First-principles data

Within AM05, the vanadium niobium carbide VNbC (space group P3m1) is found to have a N(E) within ~0.2 eV of E_F of 0.575 states/eV per atom and a mean Fermi velocity ⟨v_F⟩ of 2.384 10⁵ m/s.

Within DFT (PBEsol), B20 PtAl (space group P2_13) is found to have a N(E) within ~0.2 eV of E_F of 0.166 states/eV per atom, a G_VRH of 82.03 GPa, a Young's modulus (Voigt–Reuss–Hill average) of 217.0 GPa, a stiffness matrix element C11 of 322.2 GPa, a stiffness matrix element C12 of 144.8 GPa and a stiffness matrix element C44 of 77.87 GPa.

cubic ZrC ((001) biaxial strain, ε = +1.5%) was studied in DFT (r2SCAN), where its N(E) within ~0.2 eV of E_F equals 0.133 states/eV per atom, its direction-averaged Drude plasma frequency equals 3.193 eV, its Drude plasma frequency for light polarized in the basal plane equals 3.198 eV, its orientationally averaged ρλ figure of merit equals 33.11 10⁻¹⁶ Ω m², its ρ_0λ within the basal plane equals 32.87 10⁻¹⁶ Ω m² and its ρλ along the c-axis equals 33.59 10⁻¹⁶ Ω m².

Within WC, Ag (space group Fm-3m) (biaxially strained by +1.5% in the (001) plane, cell otherwise fixed) (remark: doubtful) is found to have a N(E) within ~0.2 eV of E_F of 0.270 states/eV per atom.